SrAg2Bi2 (P4/nmm) by MACE-MPA-0 (machine-learned potential) => E_f -0.36 eV per atom
Mg3Hf3Zr (P63/m) by PET-MAD-S 1.6 (machine-learned potential) => E_f 0.08 eV per atom
MgHf2Ir3 (P4/mmm) by PET-OMAD-S (machine-learned potential) (remark: doubtful: it relaxed to a cell whose proportions differ from the given one's by over 8%) => E_f -0.81 eV per atom
Ba2Nb2O7 (C2/m) by MACE-MPA-0 (machine-learned potential) => E_f -2.96 eV per atom
PtAuAg2 (C2/m) by GGA-PBEsol => E_f -0.03 eV per atom
Bi3SbGa2Te9 (Cm) by PET-MAD-S 1.6 (machine-learned potential) (remark: doubtful: it includes the strain energy of another functional's geometry) => E_f -0.24 eV per atom
GdY3C8 (Immm) by GGA-PBEsol => E_f -0.22 eV per atom
NbNi2Te2Se (P21/m), ultrathin sheet, 1 layer by MACE-MPA-0 (machine-learned potential) (remark: doubtful: it includes the strain energy of another functional's geometry) => E_f -0.41 eV per atom